Task: estimate the r2SCAN+rVV10 result for the reaction N-H* + AlH3(NMe3) → N-AlH2(NMe3)* + H2 (first ligand exchange) on β-Si3N4(0001) with 6.0 NH2 and 6.0 NH per nm² (1.50 nm² cell).
Answer: vibrational zero-point contribution to the energy barrier from the adsorbed state -0.14 eV, ZPE(TS) − ZPE(separated reactants) -0.08 eV, zero-point energy correction to the adsorption energy before reaction 0.06 eV and zero-point energy correction to the reaction energy (separated reactants to separated products) -0.19 eV

Q: What does r2SCAN+rVV10 give for the etch step (*O)3SiF + CF3(g) → (*O)2SiF(CF3) + *O• (CF3• breaking the Si-O back bond, from the Si side) on SiO$_2$(101) (α-cristobalite, 4.9 F/nm²) (1.63 nm² surface cell)?
A: The zero-point energy term ΔZPE in the reaction barrier from the adsorbed state is -0.04 eV, the change in zero-point energy from the separated reactants to the transition state is -0.03 eV, the ZPE correction to the reactant adsorption energy is 0.01 eV and the change in zero-point energy from the separated reactants to the product is -0.01 eV.

Q: What does r2SCAN+rVV10 give for the etch step (*Ge)(*GeH)2Ge(NH2) + HF(g) → (*Ge)(*GeH)GeF(NH2) + *GeH2 (HF breaking the Ge-Ge chain bond) on Ge(110), with one H on each top Ge atom (1.36 nm² cell)?
A: The zero-point energy term ΔZPE in the reaction barrier from the adsorbed state is -0.17 eV, the change in zero-point energy from the separated reactants to the transition state is -0.07 eV, the ZPE correction to the reactant adsorption energy is 0.1 eV and the change in zero-point energy from the separated reactants to the product is 0.01 eV.

Q: What does r2SCAN+rVV10 give for the etch step CCl4(g) → CCl3 (near the surface, with no covalent bond to it) + Cl (on 1 Al), with the surface's Al-O formed, where the CCl3 is held as a cation (CCl4 breaking its C-Cl bond) on bare amorphous Al2O3 (1.11 nm² cell) (remark: one patch of a glass that a learned potential made)?
A: The zero-point energy term ΔZPE in the reaction barrier from the adsorbed state is -0.01 eV, the change in zero-point energy from the separated reactants to the transition state is 0.01 eV, the ZPE correction to the reactant adsorption energy is 0.02 eV and the change in zero-point energy from the separated reactants to the product is 0.03 eV.